Computed values

| crystal | space group | theory | remark | energy of mixing from MgCN2 and BaCN2 in the R-3m structure [meV/atom] |
|---|---|---|---|---|
| BaMgC2N4 | P2/m, #10 | WC | doubtful: it includes the strain energy of another functional's geometry | 97.43 |